Simulation summary

At the DFT (r2SCAN) level, Ba4CaAl5Sn [P-6m2] shows an average interband contribution to Im(ε) in the 800–2500 nm range of 23.
According to r2SCAN+rVV10, the mercury zinc telluride HgZnTe$_{2}$ [Cm] has an elastic constant C$_{44}$ of 23.1 GPa, an elastic constant C$_{55}$ of 19.2 GPa, an elastic constant C$_{66}$ of 13.7 GPa, an elastic constant C$_{15}$ of 2.2 GPa, an elastic constant C$_{25}$ of 5.4 GPa and an elastic constant C$_{35}$ of -8.0 GPa.
At the DFT (r2SCAN) level, Mg$_{3}$Ni intermetallic [P4$_{2}$/mnm] shows a Ni 3d electron count per atom (filled states) of 9.1 and an occupied Ni 3d band center relative to the Fermi level of -1.72 eV.
At the r2SCAN+rVV10 level, the scandium telluride Sc$_{3}$Te$_{4}$ [C2/m] shows an elastic constant C$_{46}$ of 6.4 GPa.
According to r2SCAN+U, the cesium manganese chromium oxide CsMnCr$_{2}$O$_{8}$ [P$\bar{1}$] has an antiferromagnetic ordering temperature of 24 K, a mean-field transition temperature T$_{MF}$ of 59 K, a T$_{CW}$ of -40 K, a magnon bandwidth of 8.9 meV and a maximum magnon velocity of 4.9 km/s.
At the r2SCAN+U shifted to the HSE06 gap level, CrIn$_{2}$SbO$_{8}$ [Cmmm] shows a RI (long-wavelength limit) of 2.44, an ε$_{∞}$ of 5.95, a RI at 589 nm of 3.07, a zero-frequency electronic birefringence Δn(0) of 0.498, an optical birefringence at 589 nm of 1.042 and a photon energy hν at the 1 per micron onset of direct absorption of 2.15 eV.
According to DFT (r2SCAN), AuCu$_{2}$GeS$_{4}$ [I$\bar{4}$2m] has a wavelength of the dip in R(λ) of 470 nm and a R at the reflectance dip of 21 %.
According to DFT (r2SCAN), PtAu$_{4}$Zn$_{5}$ intermetallic [P4/mmm] has an ω$_{p}$ of 8.12 eV, a root mean square (RMS) electron velocity on the Fermi surface of 11.9 ×10⁵ m/s, a product of resistivity and mean free path of 9.28 ×10⁻¹⁶ Ω m², a lowest free-carrier plasma energy of 7.87 eV, an ω$_{p}$,max of 8.24 eV and a figure of merit ρλ along the optimal transport axis of 8.62 ×10⁻¹⁶ Ω m².
At the r2SCAN+U level, Y4NiMn3O12 [P-1] shows an energy above the convex hull of 8 meV atom⁻¹ and a volumetric mass density of 5.77 g/cm3.
According to DFT (r2SCAN), LiAu$_{6}$In intermetallic [P$\bar{6}$m2] has a colour parameter L* of 89, a color coordinate a* of 0.00, a b* of 18 and a C* value in CIELAB color space of 18.
According to r2SCAN+rVV10, CsAcMnS4 [P21/m] has an energy above the convex hull of 96 meV atom⁻¹, a cohesive energy of 4.46 eV atom⁻¹, a volumetric mass density of 4.43 g/cm3 and a formation energy E$_{f}$ calculated with spin–orbit coupling (SOC) of -1.549 eV atom⁻¹.
According to DFT (r2SCAN), Eu5Pb3 [I4/mcm] has a Pb 6p electron count per atom (filled states) of 2.9 and an occupied Pb 6p band center relative to the Fermi level of -1.25 eV.
At the r2SCAN+U level, CaGe2VO7 [C2] shows a net magnetization of 0.1 Bohr magnetons per atom.
According to DFT (r2SCAN), Zr3C2O [C2/m] has a Zr 4d partial density of states at the Fermi level per eV per Zr atom of 0.42, a C 2p partial density of states at the Fermi level per eV per C atom of 0.087 and an O 2p partial density of states at the Fermi level per eV per O atom of 0.094.
At the r2SCAN+U level, kutnahorite (CaMnC$_{2}$O$_{6}$) shows an electron effective mass in the ab plane of 1.4 m_e and an effective mass of electrons along the crystallographic c axis of 3.0 m_e.
According to r2SCAN+rVV10 shifted to the HSE06 gap, C$_{10}$H$_{16}$N$_{8}$O$_{3}$ [I4$_{1}$] has an index of refraction at 589 nm for light polarized perpendicular to the c-axis of 1.87 and a refractive index at 589 nm for light polarized along c of 1.60.
According to r2SCAN+rVV10, Rb2SnCl2F2 [I4/mmm] has an effective mass of electrons of 0.65 m_e.
At the DFT (r2SCAN) level, Ag$_{3}$As$_{2}$O$_{8}$ [P2$_{1}$/c] shows a modulus of rigidity of 24.7 GPa, an E of 66.8 GPa, a Poisson coefficient of 0.35, a volumetric mass density of 5.67 g/cm3, a K of 73.6 GPa and a universal anisotropy index A^U of 0.37.
At the DFT (r2SCAN) level, La$_{8}$PtZn$_{2}$ intermetallic [C2/m] shows a Re(ε) at 633 nm of -12 and an ε$_{2}$ at 633 nm of 24.
According to DFT (r2SCAN), the barium gallium silicide Ba$_{3}$Ga$_{3}$Si$_{2}$ [Cmcm] has a Si-site V$_{zz}$ of -2.80 ×10²¹ V/m² and an EFG asymmetry parameter η at the Si site of 0.19.
According to r2SCAN + SOC, the sodium lanthanum technetium nitride Na$_{2}$LaTcN$_{4}$ [Pmn2$_{1}$] has a VB spin splitting of 2 meV and a conduction band spin-splitting energy of 24 meV.
According to hybrid DFT (HSE06), the yttrium bismuth oxide Y$_{2}$BiO$_{5}$ [P2$_{1}$/c] has a computed VBM–CBM gap of 0.0 eV.
At the DFT (r2SCAN) level, Sc7SbS5 [Cmcm] shows a computed VBM–CBM gap of 0.0 eV.
According to DFT (r2SCAN), the barium gallium aluminum oxide BaGaAlO$_{4}$ [C2] has a Ba-site V$_{zz}$ of -13.1 ×10²¹ V/m², an EFG asymmetry parameter η at the Ba site of 0.51, an absolute value of the nuclear quadrupole coupling constant of barium of 74.8 MHz, a highest ν$_{NQR}$(Ba) of 39.0 MHz, a Ga-site V$_{zz}$ of -3.19 ×10²¹ V/m² and an EFG asymmetry parameter η at the Ga site of 0.80.